InGaZnO₄ with an amorphous structure, Ga atom (bonded to 4 O; 3.84 Å from the defect) at interstitial H (charge -1; as H on metal; nearest metals Zn at 1.7 Å, In at 1.9 Å, Zn at 2.7 Å, In at 2.9 Å and Ga at 3.3 Å) / r²SCAN (remark: such values missed their lab check; a learned potential made the glass; usually not the lowest form at this charge; includes a lasting rearrangement of the glass) / nuclear quadrupole coupling constant C_Q of ⁷¹Ga 12.4 MHz / η_Q 0.44
atomic N adsorbed on α-quartz SiO2(0001) with 9.7 geminal silanols per nm², adsorbate loading of 0.70 per nm² / r2SCAN+rVV10 (remark: this method missed its lab check; at best metastable, as a reacted form is lower in r2SCAN+rVV10) / adsorption energy E_ads (negative = exothermic) -0.12 eV / adsorption energy per half N₂ molecule consumed, free N₂ as reference 4.67 eV